Simulation summary

| formula | system | method | remark | shift in the O K-edge absorption threshold with respect to the same atom without the defect [eV] | defect-induced shift of the same atom's O K-edge absorption centroid [eV] |
|---|---|---|---|---|---|
| amorphous InGaZnO4 of low density (5.24 g/cm³) | O atom (neighbours Zn at 1.84 Å (which has 4 O), In at 2.09 Å (5 O), In at 2.14 Å (5 O); 2.79 Å from the defect) at an O vacancy (charge +2; the missing O was bonded to 1 Ga and 3 Zn; nearest metals Zn at 1.8 Å, Ga at 2.0 Å, Zn at 2.8 Å, Zn at 2.8 Å and In at 3.5 Å) | r2SCAN with half a core hole | such values missed their lab check; a learned potential made the glass; includes a lasting rearrangement of the glass | -0.43 | 0.00 |